{"formula": "tetragonal CdZnS2", "sg": "I-42d", "xc": "HSE06", "computed band gap [eV]": 2.64}
{"formula": "monoclinic metavanadic acid(001) surface", "sg": "P21/c", "xc": "r2SCAN+U+rVV10", "surface energy per unit area [J/m²]": 0.31}
{"formula": "tetragonal Cd16PbGe15As32", "sg": "P-4", "xc": "HSEsol", "volume per atom [Å^3/atom]": 24.9}
{"formula": "monoclinic KHf2Se4", "sg": "P21/m", "xc": "r2SCAN+rVV10", "volume per atom [Å^3/atom]": 27.9}
{"formula": "K4AgAsSe", "sg": "R3m", "case": "(10-11) surface", "xc": "r2SCAN+rVV10", "surface energy per unit area [J/m²]": 0.26}
{"formula": "orthorhombic Pt4Si(010) surface", "sg": "Cmmm", "xc": "LDA", "electron work function [eV]": 5.92}
{"formula": "Sr3MgZnAs2Se2", "sg": "R3m", "case": "neutral Se vacancy, Se-rich", "xc": "r2SCAN+rVV10", "formation enthalpy [eV]": 5.18}
{"formula": "triclinic KCr22S36", "sg": "P-1", "xc": "r2SCAN", "formation energy [eV atom⁻¹]": -0.98}